{"formula": "Cd₂SnSiP₄", "sg": "I4̄", "case": "Ti on the Sn site", "xc": "the study of a defect (r2SCAN, against HSE06's band edges)", "energy of formation of the defect with the Fermi energy at the gap centre, in the growth limit that favours it [eV]": 1.24, "E_form (lowest-energy defect site, midgap EF, growth conditions favouring the defect) [eV]": 1.24}